Calculated properties

Compound & Symmetry & Functional & Magnetization M [Bohr magnetons per atom] \\
\hline
rhombohedral NaIn2TiCl6 & R-3 & DFT (PBEsol) & 0.10 \\